Calculated properties

r2SCAN+rVV10 run on single Mg atom adsorbed on Cu(110) finished: shortest distance to an Cu atom at the transition state of the lowest-barrier hop = 2.44 angstrom, height above the topmost atom of the clean surface at the saddle point of the lowest-barrier hop = 1.37 angstrom, Bader charge in the transition state (TS) of the easiest hop = 1.26 e, absolute Hirshfeld spin moment of the adatom at the saddle point of the easiest hop = 0.00 μB